Computed values

Pca2₁ ZrO$_2$ with Y on 6.25% and W on 3.12% of the cation sites, σ = 0, Zr$_{29}$Y$_2$WO$_{64}$ SQS (one configuration), homogeneous P reversal through Pbcm, O anions traversing the metal planes | PBEsol (remark: the same calculation in r2SCAN+rVV10 missed its lab check; real films switch at far lower fields) | forward-switching intrinsic E$_c$, from the steepest gradient of the energy–polarization path 14.8 MV/cm | backward-switching intrinsic E$_c$, from the steepest gradient of the energy–polarization path 14.8 MV/cm
polar orthorhombic (Pca21) ZrO2 with Ge on 6.25% of the cation sites and Sn on 6.25% of the cation sites, stress-free, one quasi-random Zr28Ge2Sn2O64 cell, uniform polarization reversal through the tetragonal structure | r2SCAN (remark: the same calculation in r2SCAN+rVV10 missed its lab check; real films switch at far lower fields) | forward-switching intrinsic E$_c$, from the steepest gradient of the energy–polarization path 11.3 MV/cm | backward-switching intrinsic E$_c$, from the steepest gradient of the energy–polarization path 7.0 MV/cm
polar orthorhombic (Pca21) HfO2 with Ca on 6.25% of the cation sites and compensating vacancies on 3.12% of the O sites, (001) film at 0% biaxial strain, one quasi-random Hf30Ca2O62 cell, uniform polarization reversal with the polar and spacer layers swapping roles | PBEsol (remark: the same calculation in r2SCAN+rVV10 missed its lab check; real films switch at far lower fields) | forward-switching intrinsic E$_c$, from the steepest gradient of the energy–polarization path 10.5 MV/cm | backward-switching intrinsic E$_c$, from the steepest gradient of the energy–polarization path 5.4 MV/cm
magnesium- and zirconium-codoped wurtzite AlN, with 8.33% and 8.33% of cation sites occupied, respectively, (0001) film, -1% biaxial strain, Al$_{40}$Mg$_4$Zr$_4$N$_{48}$ SQS cell, homogeneous polarization switching via the h-BN-like structure | r2SCAN (remark: the same calculation in r2SCAN+rVV10 missed its lab check; real films switch at far lower fields) | forward-switching intrinsic E$_c$, from the steepest gradient of the energy–polarization path 33.4 MV/cm | backward-switching intrinsic E$_c$, from the steepest gradient of the energy–polarization path 32.9 MV/cm
Pca2₁ HfO$_2$ with Al on 6.25% and Mo on 3.12% of the cation sites, σ = 0, Hf$_{29}$Al$_2$MoO$_{64}$ SQS (one configuration), homogeneous P reversal through Pbcm, O anions traversing the metal planes | LDA (remark: the same calculation in r2SCAN+rVV10 missed its lab check; real films switch at far lower fields) | forward-switching intrinsic E$_c$, from the steepest gradient of the energy–polarization path 16.8 MV/cm | backward-switching intrinsic E$_c$, from the steepest gradient of the energy–polarization path 15.2 MV/cm
polar orthorhombic (Pca21) Hf0.5Zr0.5O2 with Ba on 6.25% of the cation sites and Nb on 12.5% of the cation sites, stress-free, one quasi-random Hf13Zr13Nb4Ba2O64 cell, uniform polarization reversal with oxygen crossing the cation planes, through Pbcm | PBEsol (remark: the same calculation in r2SCAN+rVV10 missed its lab check; real films switch at far lower fields) | forward-switching intrinsic E$_c$, from the steepest gradient of the energy–polarization path 13.0 MV/cm | backward-switching intrinsic E$_c$, from the steepest gradient of the energy–polarization path 14.5 MV/cm
polar orthorhombic (Pca21) Hf0.5Zr0.5O2 with Ba on 3.12% of the cation sites and compensating vacancies on 1.56% of the O sites, (111) film at 0% biaxial strain, one quasi-random Zr16Hf15BaO63 cell, uniform polarization reversal through the tetragonal structure | LDA (remark: the same calculation in r2SCAN+rVV10 missed its lab check; real films switch at far lower fields) | forward-switching intrinsic E$_c$, from the steepest gradient of the energy–polarization path 11.7 MV/cm | backward-switching intrinsic E$_c$, from the steepest gradient of the energy–polarization path 5.0 MV/cm
calcium- and silicon-codoped wurtzite AlN, with 16.7% and 16.7% of cation sites occupied, respectively, (0001) film, +3% biaxial strain, Al$_{32}$Ca$_8$Si$_8$N$_{48}$ SQS cell, homogeneous polarization switching via the h-BN-like structure | PBEsol (remark: the same calculation in r2SCAN+rVV10 missed its lab check; real films switch at far lower fields) | forward-switching intrinsic E$_c$, from the steepest gradient of the energy–polarization path 26.9 MV/cm | backward-switching intrinsic E$_c$, from the steepest gradient of the energy–polarization path 26.8 MV/cm
wurtzite Al0.75Sc0.25N with C on 4.17% of the anion sites and O on 4.17% of the anion sites, stress-free, one quasi-random Al36Sc12C2N44O2 cell, uniform polarization reversal through the layered hexagonal structure | LDA (remark: the same calculation in r2SCAN+rVV10 missed its lab check; real films switch at far lower fields) | forward-switching intrinsic E$_c$, from the steepest gradient of the energy–polarization path 11.2 MV/cm | backward-switching intrinsic E$_c$, from the steepest gradient of the energy–polarization path 11.6 MV/cm
AlN (wurtzite), Y content 33.3% of cation sites, (0001) film, +3% biaxial strain, Al$_{32}$Y$_{16}$N$_{48}$ SQS cell, homogeneous polarization switching via the h-BN-like structure | r2SCAN (remark: the same calculation in r2SCAN+rVV10 missed its lab check; real films switch at far lower fields) | forward-switching intrinsic E$_c$, from the steepest gradient of the energy–polarization path 20.2 MV/cm | backward-switching intrinsic E$_c$, from the steepest gradient of the energy–polarization path 20.8 MV/cm